DFT results

At the r²SCAN with spin–orbit coupling level, Ti$_3$V$_3$Ga$_2$ (Pmm2, orthorhombic) shows a magnetic anisotropy energy density of 0.025 MJ/m³ and an anisotropy energy E$_{ani}$ of 0.0064 meV per magnetic atom.
At the r²SCAN with HSE06 band edges level, a Si dopant on a vanadium site (Si$_{\mathrm{V}}$) in Sr$_2$V$_2$O$_7$ (C2/m, monoclinic) (defect formation energy minimized over growth conditions) (remark: further charges may be stable) shows a defect formation energy E^f for a mid-gap Fermi level of 1.61 eV.
At the DFT (r2SCAN) level, the 197Au nuclear gamma resonance (NGR) spectrum of Ca$_2$Pd$_4$AuAs$_3$ (P$\bar{4}$m2, tetragonal) shows an Au quadrupole splitting of 0.46 mm/s, an electric field gradient V$_{zz}$ at Au of 4.37 ×10²¹ V/m² and a quadrupole asymmetry parameter for gold of 0.00.
At the DFT (r2SCAN) level, Ba$_3$BiRh$_2$O$_9$ (P$\bar{3}$m1, trigonal) shows a spin-wave stiffness of 307 meV Å² and an exchange stiffness parameter of 1.7 pJ/m.
At the DFT (r2SCAN) level, a neutral Hf vacancy in Hf2TiO6 (P42/mnm) (Hf-rich) shows a formation energy without structural relaxation of 18.95 eV and a change in total magnetization of 2 Bohr magnetons.
According to DFT (r2SCAN), CsPaOsO$_6$ (Imma, orthorhombic) has an electric field gradient V$_{zz}$ at Os of -17.3 ×10²¹ V/m², a quadrupole asymmetry parameter for osmium of 0.35, an absolute value of the nuclear quadrupole coupling constant of osmium of 359 MHz and a highest Os NQR frequency of 183 MHz.
At the r²SCAN+rVV10 level, the SiO$_2$ (001) (α-cristobalite type)–TiN (001) interface (remark: this method failed a lab check: a work of adhesion's change between two substrates) shows a work of separation of 0.97 J/m2, a work of adhesion W$_{ad}$ (at most 2γ_metal) of 0.97 J/m2 and a wetting angle θ of 120 deg.
According to r²SCAN+rVV10, KHg(CN)$_2$I (Cmcm, orthorhombic) has an absolute value of the nuclear quadrupole coupling constant of mercury of 804 MHz, a highest Hg NQR frequency of 402 MHz and an electric field gradient V$_{zz}$ at C of -5.19 ×10²¹ V/m².
At the r²SCAN+U level, CrV$_2$O$_6$ (P$\bar{1}$, triclinic) shows a density-of-states mass of conduction electrons of 4.4 m_0, a conduction band effective density of states N$_c$ at 300 K of 2.3e+20 cm^-3, a separation between the spin-up and spin-down conduction band minima of 0.23 eV, a hole mass of 6.0 m_0 and a valence-band density-of-states effective mass of 7.1 m_0.
At the r²SCAN with HSE06 band edges level, an O self-interstitial (O$_{\mathrm{i}}$) in V$_2$Te$_2$O$_9$ (P2$_1$/c, monoclinic) (defect formation energy minimized over growth conditions) (remark: further charges may be stable) shows a charge-state +3 formation energy (E$_F$ at the VB maximum) of -0.75 eV, a charge-state +2 formation energy (E$_F$ at the VB maximum) of -0.20 eV and a charge-state -1 formation energy (E$_F$ at the VB maximum) of 5.70 eV.
At the DFT (r2SCAN) level, Ba$_4$PtCu$_3$ (Pmm2, orthorhombic) shows an electric field gradient V$_{zz}$ at Pt of 17.5 ×10²¹ V/m² and a quadrupole asymmetry parameter for platinum of 0.76.
According to DFT (r2SCAN), the 119Sn nuclear gamma resonance (NGR) spectrum of La$_3$AgSn (C2/m, monoclinic) has an electric field gradient V$_{zz}$ at Sn of 12.5 ×10²¹ V/m² and a quadrupole asymmetry parameter for tin of 0.34.
At the DFT (r2SCAN) level, Y$_3$Mg$_3$IrPdCu (P$\bar{6}$, hexagonal) shows a CIELAB chroma of 4.
According to DFT (r2SCAN), Pt2Cu5Zn (Pbam) has an electric field gradient V$_{zz}$ at Pt of -4.43 ×10²¹ V/m² and a quadrupole asymmetry parameter for platinum of 0.09.
At the r²SCAN+rVV10 shifted to the HSE06 gap level, CsYFeS$_3$ (P2$_1$/m, monoclinic) shows a Δn at 589 nm of 0.925.
According to DFT (r2SCAN), BaCaSi (Pnma, orthorhombic) has a polaron mass for holes of 1.1 m_0.